[WC] MgCd3SeTe3 (Amm2) (remark: doubtful: it includes the strain energy of another functional's geometry): formation energy = -0.49 eV per atom
[r2SCAN+D3(BJ)] sulfuryl dichloride (SO2Cl2) (Fdd2, orthorhombic), at 4 GPa (remark: doubtful: it relaxed to a cell whose proportions differ from the given one's by over 8%): volume = 17.2 Å³ per atom